DFT results

formula & symmetry & method & result \\
\hline
BaAg2SiTeSe3 & P1 & r²SCAN+rVV10 & shear modulus 15.3 GPa; Young's modulus 40.3 GPa; Poisson ratio 0.32; density 5.71 g/cm³; hydrostatic bulk modulus 33.2 GPa; universal anisotropy index 0.96 \\
CdRb$_{2}$CsF$_{5}$ & Immm & DFT-r2SCAN & field gradient Vzz (Cs) 8.98 ×10²¹ V/m²; field gradient's asymmetry (Cs) 0.18; quadrupole coupling size (Cs) 0.745 MHz; highest NQR line (Cs) 0.159 MHz; field gradient Vzz (Rb) -4.79 ×10²¹ V/m²; field gradient's asymmetry (Rb) 0.19 \\